Formula	Space group	Case	Method	Remark	Surface energy γ [J/m^2]
AuHg2	P63/mmc	(11-20) surface	r²SCAN+rVV10	perhaps lowered by a distortion	0.44
Be3TaN3	P-6m2	(10-10) surface	DFT (r2SCAN)	may be polar	2.56
Gd₃NTe₃	Pnma	(0 0 1) surface	DFT (r2SCAN)	-	0.31
Er6Pd2Pt	P-62m	(10-10) surface	r²SCAN+rVV10	-	1.32
Sn2(AsO4)(PO4)(OH)2·2H2O	P1	(100) surface	DFT (r2SCAN)	-	0.44
CuAl₂SbTe₂	I-4m2	(0 0 1) surface	r²SCAN+rVV10	-	0.44
TiAg2Au	P2/m	(001) surface	DFT (r2SCAN)	-	0.88
ordered Sr₀.₇₅Ca₀.₂₅O₂	P4/mmm	(0 0 1) surface	DFT (r2SCAN)	-	0.29
Fe₃Te₄	R-3	(01-12) surface	DFT (r2SCAN)	perhaps lowered by a distortion	0.17
NaTeO3F	P21/c	(012) surface	r²SCAN+rVV10	-	0.51
Sr₄Ga₂HfWO₁₂	P4/m	(1 1 1) surface	DFT (r2SCAN)	-	1.41
ScHf₃C₄	R-3m	(01-18) surface	DFT (r2SCAN)	-	1.78